Computed values

Task: estimate the r2SCAN result for MgGa2Se2Te2 (C2).
Answer: unit cell dimension a 8.366 angstrom, b 11.23 angstrom and unit-cell edge length c 5.942 angstrom

Q: What does r2SCAN give for Ta3Nb5P8 (Cm)?
A: The unit cell dimension a is 15.19 angstrom, the b is 3.332 angstrom and the unit-cell edge length c is 11.91 angstrom.

Q: What does PBEsol give for a (100)-oriented slab of Fe2RhAu (thickness ≈ 8 Å, indexed as {110} in the underlying tetragonal cell)?
A: The unit cell dimension a is 3.816 angstrom, the b is 7.404 angstrom, the ⟨d_NN⟩ is 2.577 angstrom and the thickness t measured between outermost atomic centres is 5.932 angstrom.

Task: estimate the r2SCAN result for ScBiS2 (C2/c).
Answer: unit cell dimension a 16.94 angstrom, b 3.684 angstrom, unit-cell edge length c 6.394 angstrom, crystallographic density D_x 5.335 g/cm^3, ⟨d_NN⟩ 2.611 angstrom and angle β between the conventional lattice vectors a and c 97.19 °